According to r2SCAN, Ta3Al2 (P4132) has a mean Ta Bader volume of 19.1 Å3 and a mean Al Bader volume of 13.2 Å3.